First-principles data

Y₂Ru₃Ge₅ (Ibam, #72) was studied in r2SCAN, where its calculated energy band gap equals 0.00 eV.
Experiment gives LaCrO3 (Pnma) a band gap of 3.21 eV (powder). rhombohedral perovskite lanthanum chromium oxide was studied in r²SCAN+U, where its calculated energy band gap equals 2.96 eV.
Within DD-r²SCANH with spin-orbit coupling, CaInO₂Cl (C2/m, #12) is found to have a calculated energy band gap of 5.90 eV.
Within r²SCAN+rVV10, TaNiSi (Pnma) is found to have a calculated energy band gap of 0.00 eV.
LaCuS2 (P21/c) was studied in HSE06, where its calculated energy band gap equals 2.19 eV.
monoclinic Y₄Al₂O₉ was studied in HSE06, where its calculated energy band gap equals 6.07 eV.
low-pressure magnesium boronitride was studied in evGW0, where its calculated energy band gap equals 3.51 eV.
Sr3WO6 (P21/c) was studied in r²SCAN+rVV10, where its calculated energy band gap equals 3.51 eV.
thortveitite-type cadmium pyrovanadate was studied in HSE06, where its calculated energy band gap equals 4.10 eV.
silver(I) nitrate (AgNO₃) (R3̄c, #167) was studied in HSE06, where its calculated energy band gap equals 3.65 eV.
AgSbSe₃ (Pnma, #62) was studied in HSE06 (remark: without spin-orbit coupling), where its calculated energy band gap equals 0.00 eV.
Within HSE06, 4M-yttrium selenide fluoride is found to have a calculated energy band gap of 3.03 eV.